Computed values

Compound, Symmetry, System, Method, WF [eV]
NiAs-type TiSb, P63/mmc, (11-24) surface, r2SCAN, 4.07
NbCoAs, "Pnma, No. 62", (100) slab, r2SCAN, 3.92
Sc₃N₂S, "P6₃/mmc, No. 194", (101̄2) slab, r2SCAN+rVV10, 3.18
BaPd₃Au₂, "P6/mmm, No. 191", (101̄0) slab, r2SCAN, 2.70
LaPd₅, "P6/mmm, No. 191", (112̄0) slab, PBEsol, 4.39
ZrBi, "Cmcm, No. 63", (010) slab, r2SCAN+rVV10, 4.39
TaRhP, "Pnma, No. 62", (110) slab, r2SCAN, 4.52
HfFe6Ge6-type GdMn₆Ge₆, -, (101̄1) slab, r2SCAN, 4.47
Cu₂MnAl Heusler alloy, -, (211) slab, r2SCAN, 4.29
Mg₂Au, "I4/mcm, No. 140", (211) slab, r2SCAN, 3.87
Ru₃Si, "P4/mmm, No. 123", (001) slab, r2SCAN, 4.66
CaCu₁₀Zn₂, "Fmmm, No. 69", (100) slab, r2SCAN, 4.02
MnSn₄, "I4/mmm, No. 139", (110) slab, r2SCAN+rVV10, 3.98
CaGdPt₄, "F4̄3m, No. 216", (110) slab, r2SCAN, 3.88
LiMg3Pb2, Pn-3m, (211) surface, r2SCAN, 3.73
CaTi₂O₄, "Cmcm, No. 63", (110) slab, r2SCAN, 2.22
ThZr2Co9, R-3m, (01-18) surface, r2SCAN, 3.99
In₃Te, "R3̄m, No. 166", (101̄1) slab, r2SCAN+rVV10, 4.24
Au2AsP2, C2/m, (041) surface, r2SCAN, 5.34
Ta₄GeB, "P4/mcc, No. 124", (211) slab, r2SCAN, 4.41
Sr₂RhO₄, "I4/mmm, No. 139", (001) slab, r2SCAN, 3.17
BaLaSi₂, "Cmcm, No. 63", (010) slab, r2SCAN, 2.14
Nd2Rh4Sn3, Cmce, (101) surface, r2SCAN, 4.09
Fe₆Si₂B, "P6̄2m, No. 189", (101̄0) slab, r2SCAN, 4.70